Simulation summary

r2SCAN on HSE06 geometries predicts that the complex formed by F in an interstitial position and Mg substituting for In in bixbyite In2O3 (charge -1, spin 1/2, on the In site with 6 O at a mean 2.18 Å, about C1 symmetry, nucleus: In with 6 O at 2.12 to 2.25 Å, 3.52 Å from the atom with the most spin) (remark: a lower, rearranged state exists; the isotropic part lacks core polarization) has an A_iso(¹¹⁵In) of -20.2 MHz and a b(¹¹⁵In) (A∥ = a + 2b) of 0.56 MHz.
rev-vdW-DF2 predicts that Cl adatom on Al/Co-terminated CoAl(110) pre-dosed with CH3CH(CH2)CH3 at 3.3 nm⁻² (periodic surface cell of 0.91 square nanometres) has a shortest Cl-Co distance (adsorbate Cl, surface Co) of 2.36 Å and a shortest Cl-Al distance (adsorbate Cl, surface Al) of 2.40 Å.
LAK on r2SCAN geometries gives an O atom (bonded to 4 In; 3.90 Å from the defect) at an O vacancy (charge 0; the missing O was bonded to 4 In; nearest metals In at 1.7 Å, In at 2.1 Å, In at 2.1 Å, In at 2.3 Å and Ga at 3.3 Å) in amorphous 3:2:1 indium-gallium-zinc oxide (remark: such values missed their lab check; a learned potential made the glass) a ¹⁷O C_Q of 2.45 MHz.
PBEsol on HSE06 geometries predicts that the complex formed by S substituting for O and Lu substituting for Hf in baddeleyite-type HfO2 (charge 0, spin 1/2, on the O site with 3 Hf at a mean 2.08 Å, about C1 symmetry, nucleus: Lu with 6 O at 2.14 to 2.31 Å and 1 S at 2.89 Å, part of the defect, 2.89 Å from the atom with the most spin) (remark: this charge is never the stable one; the isotropic part lacks core polarization) has a ¹⁷⁵Lu isotropic hyperfine parameter a of 19.4 MHz and an anisotropic ¹⁷⁵Lu hyperfine constant b (A∥ = a + 2b) of 8.64 MHz.
RPBE//r2SCAN+rVV10 gives the reaction NH3 → NH2* + H* (dissociative adsorption) on uncovered Ge(100)-p(2×2) with buckled surface dimers (1.28 nm² simulation cell) (remark: r2SCAN+rVV10 missed its lab check on barriers) a forward reaction barrier from the adsorbed state of 1.29 eV, a transition-state energy relative to the separated reactants of 0.65 eV and a barrier for the reverse reaction of 0.80 eV.
LDA gives 4-layer GaSe with AbbA BccB CbbC BccB stacking (anion positions in capital letters, lowest atomic plane first) (remark: not checked against measurements) a cell parameter a (kept at the isolated-layer value) of 3.706 Å, a potential step ΔV (upper minus lower vacuum) of -30.5 mV and a perpendicular 2D polarization P_⊥ (positive from bottom to top) of -0.270 pC/m.
PBEsol predicts that random substitution of cobalt by rhodium in cobalt silicide CoSi2 (Fm-3m) (defect-to-lattice-site ratio 2.9:100, corresponding to 9% of the cobalt positions) has a density of states at the Fermi level of 0.32 states/(eV atom).
LC-ωPBE-D3(BJ)/SMD//B3LYP-D4 gives the reaction in which HO2⁻ in water oxidizes the silicon–silicon bond of the Si model cluster SiH2(SiH3)-SiH3 (stepwise oxidative pathway, 1 M etchant, 4 added explicit waters) (remark: this method missed its lab check) a largest free energy barrier at 25 °C measured from the reactants or any preceding minimum of 73.7 kJ mol⁻¹ and a base-10 logarithm of the per-bond Eyring rate in s⁻¹ at 25 °C and an etchant concentration of 1 mol L⁻¹ of -0.1.
ωB97M-V/SMD//B3LYP-D4 with 12 explicit outer waters gives the aqueous equilibrium [Sb(OH)6]⁻ + C6H6O2 ⇌ [Sb(C6H4O2)(OH)4]⁻ + 2 H2O (ligand, in any protonation state: catecholate) (remark: not checked against measurements, and ωB97M-V/SMD's mean absolute error on binding constants is 2.5 log units) a log10(K_eq) at T = 25 °C of 4.6 and a standard Gibbs free energy of reaction at 25 °C of -26.0 kJ mol⁻¹.
PBEsol predicts that a 3-atom Bi cluster on bare RuAl(110) (lowest form found, unreacted with the surface) (remark: the same calculation in r2SCAN+rVV10 missed its lab check) has a binding energy per atom relative to isolated adatoms (positive = bound) of 0.05 eV, a dissociation energy for loss of one atom as an isolated adatom of 0.05 eV and a cluster binding energy per atom with respect to atoms in vacuum (> 0 if bound) of 4.25 eV.
PBEsol (partly with r2SCAN force constants) + T-matrix and Boltzmann transport gives Na in an interstitial position in wurtzite GaN (defects of charge +1 at 1×10²⁰ cm⁻³, no scattering by free electrons or holes, mean over crystal directions) (remark: the same calculation in r2SCAN missed its lab check on dopants that give free carriers; the defect's scattering is probably a little low) a relative reduction in κ_ph (300 K) of 40 % and an added lattice thermal resistivity Δ(1/κ_L) at 300 K of 3.0 m K/kW.
r2SCAN + one-dimensional multiphonon theory with HSE06 coupling predicts that the complex formed by H in an interstitial position and Zr substituting for Si in alpha-quartz SiO2 (P3_221) (M_tot = 1 μ_B at q = 0, M_tot = 0 μ_B at q = -1, metastable state at q = -1) (remark: one charge is never the lowest (negative U); one vibration describes it poorly; other routes probably dominate; such values missed their lab check badly, and real capture can be far faster) has a direct nonradiative multiphonon hole capture cross section at T = 300 K, initial charge state -1 of 2.6e-19 cm².